According to PBEsol, the ThCr2Si2-type Co$_{2}$SrP$_{2}$(101) surface [I4/mmm, #139] (3.5 Å slab) has a work function of 4.57 eV.

At the MACE-MPA-0 (machine-learned potential) level, the cubic CsO$_{4}$Cl(001) surface [F-43m, #216] (16.2 Å slab) shows a surface energy of 0.06 J/m².

According to PBE+D3(BJ), the zinc blende gallium(III) phosphide(110) surface [F-43m, #216] (15.4 Å slab) has a computed smallest direct gap of 1.786 eV. In the lab, bulk GaP (zincblende, F-43m) shows a smallest direct gap of 2.78 eV (300 K).

At the MACE-MPA-0 (machine-learned potential) level, cubic FeRuSr$_{2}$O$_{6}$ [Fm-3m, #225] (remark: not the ground state) shows a volume of 12.5 Å³ per atom.

At the PBEsol level, the orthorhombic molybdenum digermanide(100) surface (6.3 Å slab) shows a density of states within about 0.2 eV of the Fermi level of 0.650 states/eV per atom.

According to PBE+D3(BJ), monoclinic Hf$_{2}$P$_{3}$I$_{3}$ [Pm, #6] has a mean spacing of the layers of 9.019 Å.

At the HSE06@PBE level, the α-gallium(III) nitride(10-10) surface (11.0 Å slab) shows a computed band gap of 2.82 eV. In the lab, bulk GaN (hexagonal, P63mc) shows a band gap of 3.44 eV (298 K).

According to AM05, the wurtzite boron phosphide(10-10) surface [P6$_{3}$mc, #186] (11.0 Å slab) (remark: doubtful: it includes the strain energy of another functional's geometry) has a surface energy of 1.73 J/m².